Computed values

compound; symmetry; functional; static k value
barium tetragermanate (BaGe4O9); P321, trigonal; GGA-PBEsol; 12.0